Computed values

compound & space group & theory & formation energy per atom [eV atom⁻¹] \\
\hline
YNi4B & P6/mmm & r²SCAN & -0.5 \\
MgPdPt & Cmmm & r²SCAN & -0.6 \\
Ba$_{3}$Lu$_{2}$O$_{5}$Te & P4/mmm & r²SCAN & -3.2 \\
beryllium zinc phosphide (BeZn$_{2}$P$_{2}$) & I$\bar{4}$2d & HSE06 & -0.2 \\
sodium strontium copper iodide (NaSr$_{2}$Cu$_{2}$I$_{2}$) & P$\bar{6}$m2 & r²SCAN & -0.9 \\
magnesium platinum antimonide (Mg$_{4}$Pt$_{3}$Sb$_{4}$) & P$\bar{4}$3m & r²SCAN & -0.7 \\
CaB2C2 & I4/mcm & r²SCAN & -0.4 \\
barium magnesium germanide (BaMgGe) & P4/nmm & r²SCAN+rVV10 & -0.7 \\
ThFe$_{3}$Co$_{2}$ intermetallic & P6/mmm & PBE & -0.1 \\
Cd$_{3}$SiO$_{5}$ (cadmium oxyorthosilicate) & P$\bar{4}$3m & HSE06 & -1.6 \\
thallium uranium oxide (Tl$_{4}$UO$_{5}$) & I4/m & r²SCAN & -1.8 \\
Zr$_{3}$Mo$_{3}$Si$_{2}$P & P$\bar{6}$2m & PBE & -0.8 \\
RaBaN2H2 & P4mm & r²SCAN & -0.7 \\
gallium selenide (Ga$_{2}$Se$_{5}$) & P2$_{1}$ & r²SCAN+D4 & -0.5 \\
lanthanum telluride (LaTe$_{5}$) & P4/nmm & r²SCAN+rVV10 & -0.8 \\
Ra10V6O25 & P-6 & r²SCAN & -3.0 \\